DFT results

amorphous 1:2:1 indium-gallium-zinc oxide, In atom (bonded to 5 O; 3.73 Å from the defect) at an O vacancy (charge 0; the missing O was bonded to 2 Ga and 1 Zn; nearest metals Ga at 1.5 Å, Ga at 1.6 Å, Zn at 2.1 Å, Zn at 3.4 Å and Ga at 3.5 Å) | r2SCAN (remark: not checked against measurements; a learned potential made the glass; with the core hole its sign may differ) | In 1s binding energy shift without final-state effects, relative to the In average in the defect-free film 0.02 eV | initial-state ΔBE(In 1s) vs. the same atom without the defect 0.06 eV
alpha-quartz silicon(IV) oxide, silicon-site copper (CuSi) | HSE06 (remark: less sure for a partly filled d or f shell; the host's gap may be too narrow; this method missed its lab check) | (-/0) acceptor level above the valence band 1.92 eV | (-/0) acceptor level below the conduction band 5.90 eV | (2-/-) double acceptor level above the valence band 4.30 eV | (2-/-) double acceptor level below the conduction band 3.52 eV